| crystal | case | theory | remark | result |
|---|---|---|---|---|
| zinc oxide | Cu atom occupying a Zn lattice site next to an Al atom occupying a Zn lattice site, charge 0 | r²SCAN | such values missed their lab check, which had only other elements | initial-state chemical shift of the zinc 2p binding energy for one atom 4.3 Å from the centre of the defect, referenced to the perfect lattice 0.24 eV; initial-state Zn 2p core-level binding-energy shift relative to the perfect crystal, averaged over 2 atoms 4.4 Å from the defect center 0.23 eV; initial-state chemical shift of the zinc 2p binding energy for one atom 4.7 Å from the centre of the defect, referenced to the perfect lattice -0.08 eV |
| cubic zinc sulfide | S-site vacancy next to a Na atom occupying a Zn lattice site, charge -1 | r²SCAN | such values missed their lab check, which had only other elements | initial-state Zn 2p core-level binding-energy shift relative to the perfect crystal, averaged over 3 atoms 2.4 Å from the defect center -0.09 eV; initial-state S 2p core-level binding-energy shift relative to the perfect crystal, averaged over 3 atoms 3.2 Å from the defect center -1.07 eV; initial-state S 2p core-level binding-energy shift relative to the perfect crystal, averaged over 6 atoms 3.8 Å from the defect center -0.32 eV; initial-state Zn 2p core-level binding-energy shift relative to the perfect crystal, averaged over 2 atoms 4.0 Å from the defect center -0.47 eV; initial-state S 2p core-level binding-energy shift relative to the perfect crystal, averaged over 3 atoms 4.6 Å from the defect center -0.28 eV; initial-state Zn 2p core-level binding-energy shift relative to the perfect crystal, averaged over 3 atoms 5.0 Å from the defect center -0.47 eV |